Calculated properties

Ag<sub>3</sub>SbF<sub>12</sub> (No. 2) was studied in r2SCAN meta-GGA, where its avg. on-site spring constant k of Ag equals 277 N/m, its avg. on-site spring constant k of Sb equals 781 N/m and its avg. on-site spring constant k of F equals 128 N/m.

Within r2SCAN meta-GGA, ZnCu<sub>2</sub>SiTe<sub>2</sub>S<sub>2</sub> (No. 42) is found to have a percent a-axis strain at 1% volumetric strain of 0.38, a Δb/b (%) per 1% ΔV/V of 0.30 and a percent c-axis strain at 1% volumetric strain of 0.32.

Within r2SCAN meta-GGA, UPr<sub>3</sub>O<sub>6</sub>Cl<sub>3</sub> (No. 176) (at 600 K) is found to have a size of cubic forces relative to harmonic forces in per cent for classical thermal motion of 19, a four-phonon share of heat-carrying phonon scattering in per cent of 12 and a coherences' conductivity κ<sub>C</sub> as a percentage of total lattice thermal conductivity of 42.

arsenic triiodide (AsI<sub>3</sub>) (No. 148) was studied in r2SCAN+rVV10, where its mean phonon frequency ⟨ω⟩ for As atoms equals 131 1/cm and its mean phonon frequency ⟨ω⟩ for I atoms equals 75 1/cm.

Within r2SCAN+rVV10, WMo3Te2S6 (P-6m2) (at 300 K) (remark: metallic, and in good metals electrons carry most of the heat; the lattice part leaves out scattering by electrons, so may be too high) is found to have an a-axis lattice thermal conductivity of 76 W/(m K), a lattice contribution to the b-axis thermal conductivity of 76 W/(m K) and a lattice thermal conductivity κ<sub>l</sub> in the c direction of 1.0 W/(m K).

Within r2SCAN meta-GGA, BaMg2Ga2N4 (Cm) is found to have a F<sub>vib</sub> including zero-point energy at 50 K of 65 meV atom⁻¹, a F<sub>vib</sub> including zero-point energy at 100 K of 63 meV atom⁻¹, a F<sub>vib</sub> including zero-point energy at 200 K of 54 meV atom⁻¹, a F<sub>vib</sub> including zero-point energy at 298 K of 38 meV atom⁻¹, a F<sub>vib</sub> including zero-point energy at 600 K of -49 meV atom⁻¹ and a F<sub>vib</sub> including zero-point energy at 1000 K of -220 meV atom⁻¹.

LuYO<sub>4</sub> (No. 8) (at 600 K) was studied in r2SCAN meta-GGA, where its a-axis lattice thermal conductivity equals 8.1 W/(m K), its lattice contribution to the b-axis thermal conductivity equals 7.6 W/(m K) and its lattice thermal conductivity κ<sub>l</sub> in the c direction equals 5.7 W/(m K).

PdCuP<sub>2</sub>O<sub>7</sub> (No. 15) (at 600 K) was studied in r2SCAN meta-GGA, where its ω at 50% κ<sub>ph</sub> accumulation equals 55 1/cm and its ω at 90% κ<sub>ph</sub> accumulation equals 214 1/cm.

CrBa<sub>2</sub>SbO<sub>6</sub> (No. 225) (at 600 K) was studied in r2SCAN+U, where its size of cubic forces relative to harmonic forces in per cent for classical thermal motion equals 24, its four-phonon share of heat-carrying phonon scattering in per cent equals 10 and its coherences' conductivity κ<sub>C</sub> as a percentage of total lattice thermal conductivity equals 9.

Mn<sub>2</sub>Ba<sub>2</sub>Sb<sub>2</sub>O (No. 194) was studied in r2SCAN+rVV10, where its mean phonon frequency ⟨ω⟩ for Ba atoms equals 90 1/cm, its mean phonon frequency ⟨ω⟩ for Mn atoms equals 173 1/cm, its mean phonon frequency ⟨ω⟩ for Sb atoms equals 105 1/cm and its mean phonon frequency ⟨ω⟩ for O atoms equals 348 1/cm.

Holes in B2 ScIr (Pm-3m) was studied in HSE06 + spin-orbit coupling, where its 600 K Seebeck coefficient when doped to 1e+18 carriers per cubic centimeter equals 27 μV K⁻¹, its 600 K Seebeck coefficient when doped to 1e+19 carriers per cubic centimeter equals 28 μV K⁻¹, its 600 K Seebeck coefficient when doped to 1e+20 carriers per cubic centimeter equals 31 μV K⁻¹ and its 600 K Seebeck coefficient when doped to 1e+21 carriers per cubic centimeter equals 46 μV K⁻¹.

Within r2SCAN and r2SCAN+rVV10, Cu2GaAlTe4 (I-42m) is found to have a max. polar LO freq. of 333 1/cm.